{"compound": "O at the Σ5 (001) twist grain boundary in fcc Rh", "system": "one solute atom per 0.72 nm²", "method": "r²SCAN", "remark": "not checked against measurements", "free surface segregation energy E_seg (bulk Rh interstitial reference, most stable site on either fracture surface, exothermic negative) [eV]": -3.24}